Simulation summary

Al–O bond-breaking reaction between the Al silicate model cluster [Al(OH)₃-OSi(OH)₃]⁻ and OH⁻ in aqueous medium, hydrolytic pathway, 1 M etchant, 3 added explicit waters by ωB97M-V/SMD//B3LYP-D4 (remark: this method missed its lab check; continuum solvation is poor at so high a charge; includes the metal's uptake of water; the metal may hold too few waters; forms with a further bridge, which can be much lower, were left out) → electronic energy of the entrance-channel complex relative to the separated-reactant asymptote -86.1 kJ mol⁻¹, transition-state electronic energy for Al–O bond cleavage relative to separated reactants -43.9 kJ mol⁻¹, electronic energy of the product complex relative to the isolated reactants -69.8 kJ mol⁻¹
diamond-cubic germanium (Fd-3m, No. 227), substitutional oxygen dopant (O_Ge), neutral, O relaxed off-center by DFT-r2SCAN (remark: rough, as an atom is too loosely held to be harmonic; sensitive to a small gap between the defect's levels) → O self-force constant along the softest principal axis 0.8 eV/Å², O self-force constant in the principal direction of intermediate stiffness 3.6 eV/Å², on-site force constant of O along the stiffest direction 23.0 eV/Å²
reaction Co(iPr-amd)2(g) + 2 SiH3N(CH3)2(g) → CoSi2(s) + 2 HN(CH3)2(g) + 2 CH3CCH(g) + 4 CH3CN(g) + C2H4(g) + 7 H2(g), iPr-amd: N,N'-diisopropylacetamidinate by optB88-vdW//rev-vdW-DF2 (remark: this method missed its lab check, putting depositions too far uphill) → reaction energy (electronic) 9.30 eV, ΔG_rxn (200 °C, each gas at 1 bar) -1.39 eV, ΔG_rxn (300 °C, each gas at 1 bar) -3.27 eV, ΔG_rxn (400 °C, each gas at 1 bar) -5.16 eV
gaseous CH2FCH2F, name: 1,2-difluoroethane by ωB97M-V//ωB97X-D3(BJ) → F 2p contribution to the orbital from which the electron is removed in vertical ionisation 52 %, C 2p contribution to the orbital from which the electron is removed in vertical ionisation 32 %, H 1s contribution to the orbital from which the electron is removed in vertical ionisation 13 %, RMS radius of the vertically ionized orbital 1.6 Å
lone Ru atom on a substrate-free h-BN monolayer having a divacancy by r2SCAN+rVV10 (remark: this method missed its lab check) → binding energy at the global-minimum site with respect to the free atom, positive if bound 8.28 eV, most favourable site energy per Ru atom relative to bulk Ru -1.61 eV, energy at the most stable site relative to an adatom on the pristine sheet -7.39 eV
SiGe (space group F-43m) doped with 7.3×10²⁰ cm⁻³ B occupying 3.12% of the Si sublattice, periodically doped ordered alloy, neutral impurities, r2SCAN cell parameters from before doping by DFT-r2SCAN (remark: not checked against measurements) → (E_VBM − E_F)_SOC − (E_VBM − E_F)_noSOC for the rigid-band pristine host with the same number of holes 0.055 eV
dissociative electron ionisation of an isolated ScCl₃(PH₃) molecule into ScCl₃⁺, neutral PH₃ and 2 outgoing electrons by CCSD(T)//ωB97X-D3(BJ) (remark: not checked against measurements) → thermodynamic threshold (T = 0 K) 12.03 eV
an O vacancy near the interface of nitrided SiO2 on Si(001), 0.2 Å into the amorphous SiO2 from interface 1, total charge 0, reaction: Si-Si + H2 → Si-H + H-Si by DFT-r2SCAN (remark: one path at one site in one model; an end point may not be fully relaxed; not checked against measurements) → activation energy of the forward reaction 1.46 eV, E_TS − E_FS 1.80 eV, reaction energy, ΔE -0.34 eV
gaseous c-C4H3F5, name: 1,1,2,2,3-pentafluorocyclobutane by binary-encounter-Bethe (BEB) theory on Hartree-Fock orbitals with an ωB97M-V threshold (remark: not checked against measurements) → total electron ionization cross section at 12 eV 0.0117 Å², total electron ionization cross section at 15 eV 0.222 Å², total electron ionization cross section at 20 eV 1.19 Å², total electron ionization cross section at 30 eV 4.48 Å², total electron ionization cross section at 50 eV 8.53 Å², total electron ionization cross section at 70 eV 10.3 Å²
the gas-phase reaction Ru(EtCp)Et(CO)2 + NH3 → RuEt(NH2)(CO)2 + EtCpH by ωB97M(2)//PBE0-D3(BJ) (remark: not checked against measurements; the saddle lies below the separated products; the barrier from the reactants' complex may be much higher) → ΔH‡ (298 K), one step, relative to separated reactants 166.5 kJ mol⁻¹
amorphous TiO2 with 4.1 OH per nm², reaction O-[C6H11]* + Ru(EtCp)2 → O-Ru(EtCp)* + [C6H11]EtCp (Ru(EtCp)2 = bis(ethylcyclopentadienyl)ruthenium) at a full inhibitor layer of 3-hexyne (bound by hexyne + H* → C6H11*; 2.7 per nm²), less one molecule per cell,, 1.46 nm² cell, gas at 10 Pa by transition-state theory on optB88-vdW//r2SCAN+rVV10 (remark: not checked against measurements; an unconfirmed saddle; one patch of a glass that a learned potential made; with estimated vibrations) → log10 of the site-normalized net reaction rate in s⁻¹ at 150 °C, with competing channels neglected -15.3, log10 of the site-normalized net reaction rate in s⁻¹ at 250 °C, with competing channels neglected -13.6, log10 of the site-normalized net reaction rate in s⁻¹ at 350 °C, with competing channels neglected -11.2
zinc blende gallium monophosphide (F-43m, No. 216), oxygen atom occupying a phosphorus lattice site (O_P), ground-state structure at each charge state q by DFT-HSE06 (remark: not checked against measurements) → min eig(P_ij), elastic dipole tensor, q = +1, E_F − E_VBM = 0 (positive for expansion) -8.7 eV, intermediate principal value of the elastic dipole tensor (positive = expansive) for charge state +1, Fermi level at the VBM -8.7 eV, largest elastic dipole eigenvalue at charge +1, Fermi energy at the valence-band maximum (positive if the lattice expands) 1.2 eV
tungsten monocarbide (WC) (P-6m2, No. 187), random substitution of tungsten by silicon, W-site fraction 12%, overall site fraction 5.9/100, no phonons, direction-averaged by LDA + Kubo-Greenwood on PBEsol geometries (remark: not checked against measurements; the true value may be far higher, owing to localization; some light atoms bonded to each other) → residual (zero-temperature) resistivity 374 μΩ-cm, specific residual resistivity of the defects ρ_0/c 64 μΩ cm per % of sites
zinc blende gallium monoarsenide (F-43m, No. 216), gallium-on-arsenic antisite defect (Ga_As), charge -1, spin 1/2, about C3v symmetry, nucleus: Ga with 4 As at 2.46 Å, 6.23 Å from the atom with the most spin, mean of 3 alike by DD-PBE0 on HSE06 geometries (remark: the isotropic part lacks core polarization) → isotropic hf interaction constant a of ⁶⁹Ga 35.5 MHz, axial hyperfine coupling constant b of ⁶⁹Ga (with A∥ = a + 2b) 5.73 MHz
clean Cu(111), reaction [C4H10O3P]* + MoO2Cl2 → Cl* + [C4H10O3P]MoO2Cl* at a full inhibitor layer of butylphosphonic acid (bound by BuPO3H2 → PC4H10O3* + ½ H2; 5.4 per nm²), surface cell area 1.48 nm², p = 10 Pa by transition-state theory on rev-vdW-DF2//r2SCAN+rVV10 (remark: not checked against measurements; a chelated product may be lower; a higher saddle may lie on the way; from a constrained structure, not a true saddle; the product can fall back, so it assumes a further step that takes 1 s; the top may be a constrained point on the way into the layer; with estimated vibrations) → log10 of the site-normalized net reaction rate in s⁻¹ at 250 °C, with competing channels neglected -13.9, log10 of the site-normalized net reaction rate in s⁻¹ at 400 °C, with competing channels neglected -12.4, log10 of the site-normalized net reaction rate in s⁻¹ at 550 °C, with competing channels neglected -12.4
F-capped α-cristobalite SiO₂ (101) facet (4.9 F per nm²) further modified by swapping out single O atoms for 2 F each at a density of 3.7 swaps per nm², removal of one surface atom as SiF4(g), surface unit cell of 1.63 nm² by RPBE//r2SCAN+rVV10 (remark: not checked against measurements; an upper bound) → lowest removal energy found among the sites, with any ligands supplied by the surface 0.99 eV
bixbyite diindium trioxide, hydrogen interstitial defect complexed with a fluorine interstitial defect (Hᵢ–Fᵢ), charge 0, C1 symmetry, atom: the defect's F, with 3 In and 3 O as neighbours by DFT-r2SCAN → largest eigenvalue of the on-site force-constant matrix (all other atoms held fixed) 17.4 eV/Å², intermediate principal value of the onsite force-constant tensor Φ_ii (all other atoms clamped) 6.68 eV/Å², self-force constant along the softest principal axis with the rest of the lattice frozen 2.00 eV/Å²
the 180° domain wall on (10-10) in wurtzite ZnO, the zigzag inversion boundary IDB*, at +3% biaxial strain across the polar axis by r2SCAN+rVV10 (remark: not checked against measurements) → E_DW 144.2 mJ/m², barrier to domain-wall propagation by one step, whole wall moving together 142.7 mJ/m², activationless field for motion of the whole domain wall at 0 K 12 MV/cm, ΔP across the domain wall 143.5 μC/cm²
free-standing (001) slab of monoclinic (P21/c) Hf₀.₅Zr₀.₅O₂ with 8 cation layers, layered Hf/Zr ordering, 2 adsorbed H₂O per face, 27 Å² surface cell by HSE06 on r2SCAN+rVV10 geometries (remark: the same calculation in r2SCAN+rVV10 missed its lab check) → surface energy per unit area (mean of both faces, relative to the crystal and free H2O at 0 K) 0.02 J/m^2, mean H₂O uptake energy per molecule, relative to the adsorbate-free film (negative if downhill) -1.262 eV
InGaZnO₄ (R3m) with [H_O] = 7.7×10²⁰ cm⁻³ (1.56% of all O sites), crystal with Ga and Zn in separate layers, periodic array of neutral dopants, site beside 1 Ga and 3 Zn, at the undoped r2SCAN lattice, no spin-orbit coupling by TASK on r2SCAN geometries (remark: not checked against measurements) → VBM shift upon doping, with host-core alignment -0.057 eV, spectral weight retained by the valence band edge 86 %, projection of the VBM state onto H 0.0 %, doping-induced conduction band edge shift (aligned at the host cores) 0.046 eV, unfolded spectral weight of the conduction band minimum 96 %, hydrogen character of the conduction band edge 1.0 %
gas-phase reaction TeHEt → TeH2 + C2H4 by ωB97M(2)//PBE0-D3(BJ) (remark: not checked against measurements) → one-step activation enthalpy at 298 K 226.8 kJ mol⁻¹
O/RuAl(110) with 1.0 O atoms nm⁻² adsorbed on the originally clean surface, reaction O(g) → O(surface), surface unit cell of 1.00 nm² by rev-vdW-DF2//r2SCAN+rVV10 (remark: r2SCAN+rVV10 missed its lab check; r2SCAN+rVV10's magnetism here may be an artefact) → mean ΔE_rxn from zero up to this coverage -6.23 eV
amorphous indium gallium zinc oxide with an atomic ratio of In:Ga:Zn = 4:2:3, O atom (neighbours In at 2.10 Å (which has 5 O), Zn at 2.13 Å (4 O), In at 2.13 Å (6 O), In at 2.17 Å (5 O)), sample 3, generated by quenching, no defect introduced, smeared by 1 eV, energy axis anchored to the peak position measured for ZnO by LAK with a full core hole on r2SCAN geometries (remark: such values missed their lab check; a learned potential made the glass) → onset energy of the oxygen K-edge NEXAFS spectrum at the 0.25 Mb level 531.60 eV, centre of gravity of the oxygen K-edge X-ray absorption spectrum over 528–548 eV 538.47 eV, O K-edge XANES peak energy (peak 1 of 3) 534.0 eV, O K-edge XAS peak position (peak 2 of 3) 538.7 eV, energy of the 3rd of 3 peaks in the O K-edge XAS spectrum 542.9 eV
gaseous NiClBr, name: bromochloronickel by B2GP-PLYP-D3(BJ)//ωB97X-D3(BJ) (remark: not checked against measurements; a ground state's spin is unsure) → adiabatic ionization energy (AIE) 10.82 eV
amorphous InGaZnO4 (cooled at 3 K/ps), O atom (bonded to 2 In and 2 Zn; 3.17 Å from the defect) at interstitial H (charge +1; as a hydroxyl; nearest metals Zn at 2.4 Å, Zn at 2.4 Å, In at 2.6 Å, Zn at 2.7 Å and In at 2.9 Å) by HSE06 on r2SCAN geometries (remark: such values missed their lab check; a learned potential made the glass) → ¹⁷O quadrupolar coupling constant C_Q 3.12 MHz
O_i defect in amorphous In-Ga-Zn oxide, cation ratio In:Ga:Zn = 10:1:1, site optimized at q = 0 to a peroxide unit, with In neighbors 2.18 and 2.26 Å from one O and 2.16 and 2.22 Å from the other by HSE06 (relaxed in HSE06) (remark: a learned potential made the glass; not checked against measurements, and a related check on crystals missed; the RPA puts such levels lower in energy; one site in one model) → (0/-2) CTL below the CBM 0.53 eV
gaseous CH⁺, cation of: methylidyne by ωB97M-V//ωB97X-D3(BJ) → lowest-energy spin multiplicity 1
clean GaN(000-1)-(2×2) surface with Ga adatoms, neutral Be atom on Ga's site, surface cell area 1.05 nm² by RPBE//r2SCAN+rVV10 (remark: r2SCAN+rVV10 missed its lab check; may include the trapping of the dopant's carrier; the polar slab has an unscreened field) → segregation energy from the sixth atomic layer to an adatom's place (negative if favourable) -1.18 eV, E_seg (layer 6 → layer 2), negative if favorable -0.84 eV, E(layer 4) − E(layer 6) -0.26 eV
CH₃N(C)CH₂CN(CH₂)CH₃* + O* -> CH₃N(C)CH₂CN(CH)CH₃* + OH* on Ni (111) by r2SCAN+rVV10//rev-vdW-DF2 (remark: not checked against measurements) → surface reaction energy ΔE, each adsorbate in its own cell -0.02 eV
the gas-phase dissociation AlMe(O2CH) → Al(O2CH) + CH3 by PBE0-D3(BJ)//ωB97X-D3(BJ) (remark: not checked against measurements) → bond dissociation energy (BDE) at 0 K 1.95 eV
amorphous gallium zinc oxide with an atomic Ga:Zn ratio of 1:5, O atom (bonded to 1 Ga and 3 Zn; 2.80 Å from the defect) at an O vacancy (charge +2; the missing O was bonded to 4 Zn; nearest metals Zn at 2.3 Å, Zn at 2.7 Å, Zn at 2.8 Å, Zn at 3.4 Å and Zn at 3.7 Å) by LAK on r2SCAN geometries (remark: such values missed their lab check; a learned potential made the glass) → ¹⁷O quadrupolar coupling constant C_Q 2.68 MHz
the gas-phase dissociation SiCl2(NCO) → SiCl(NCO) + Cl by ωB97M-V//ωB97X-D3(BJ) (remark: not checked against measurements) → bond dissociation energy (BDE) at 0 K 2.75 eV